| crystal | space group | system | functional | result |
|---|---|---|---|---|
| TmTl3 | Pm-3m | - | DFT (r2SCAN) | highest mode slope 4.0 cm-1/GPa; highest mode Gruneisen parameter 2.20; least Gruneisen parameter of modes from 50 cm-1 2.2; bulk modulus 56 GPa |
| farringtonite Mg3(PO4)2 | P21/c | electrons | HSE06 with spin–orbit coupling | Seebeck coefficient at 300 K (doping 1e+18 per cm³) -405 μV/K; Seebeck coefficient at 300 K (doping 1e+19 per cm³) -214 μV/K; Seebeck coefficient at 300 K (doping 1e+20 per cm³) -69 μV/K |
| Ag2Hf(PO4)2 | P-3 | electrons | r²SCAN with spin–orbit coupling | Seebeck coefficient at 900 K (doping 1e+18 per cm³) -572 μV/K; Seebeck coefficient at 900 K (doping 1e+19 per cm³) -375 μV/K; Seebeck coefficient at 900 K (doping 1e+20 per cm³) -188 μV/K; Seebeck coefficient at 900 K (doping 1e+21 per cm³) -53 μV/K |
| ditellurium pentoxide | #4 | 600 K | DFT (r2SCAN) | lattice thermal conductivity (a) 3.3 W/(m K); lattice thermal conductivity (b) 4.1 W/(m K); lattice thermal conductivity (c) 1.8 W/(m K) |